Simulation summary

According to rVV10, CuGa4AlTe8 (P-42m, tetragonal) (remark: doubtful: the gap is so narrow that the bands may be inverted) has a hole mass (harmonic mean over directions) of 0.718 m_e. According to MACE-MPA-0 (machine-learned potential), CsNa2P (Fm-3m, cubic) has a lowest optical phonon at the zone centre (negative if imaginary) of 97.18 cm⁻¹. At the SevenNet-l3i5 (machine-learned potential) level, KCdCrBr6 (P312, trigonal) (+1% biaxial strain in the (0001) plane) shows a volume of 34.9 Å³ per atom. According to r2SCAN+rVV10, AlB2N3 (C2/m, monoclinic) has a mean electron mass of 0.47 electron masses. At the PBEsol+SOC level, UFeAs2 (P4/nmm, tetragonal) (+2% uniaxial strain along [100]) shows a density of states within about 0.2 eV of the Fermi level of 1.456 states/eV per atom, a largest spin moment on one atom of 0.092 μB and a largest orbital moment on one atom, in size of 0.126 μB. At the r2SCAN+SOC level, β-TaNO (at 5 GPa) shows a mean electron mass of 0.86 electron masses. At the DFT (LDA) level, BaAl2ZrO6 (R32, rhombohedral) (remark: doubtful: it includes the strain energy of another functional's geometry) shows an energy of formation of -3.50 eV per atom. According to rev-vdW-DF2, MnCoS2 (P-4m2, tetragonal) has a density of states within about 0.2 eV of the Fermi level of 0.693 states/eV per atom and a mean Fermi velocity of 2.134 10⁵ m/s. According to rVV10, Nb3Al4 (Immm) has a density of states within about 0.2 eV of the Fermi level of 0.532 states/eV per atom. At the DFT-r2SCAN level, SrCaIrRh3 (R3m, rhombohedral) (+2% biaxial strain in the (11-20) plane) shows a density of states within about 0.2 eV of the Fermi level of 1.006 states/eV per atom, an energy relative to the unstrained cell of 9.802 meV/atom and a mean in-plane stress, positive in tension of 4.059 GPa. According to mBJ, chromium diarsenide (Pnn2, orthorhombic) has a net moment of 0.00 μB per atom. According to DFT-HSE06, YMn3Ga9 (C2/m, monoclinic) has a net moment of 0.71 μB per atom.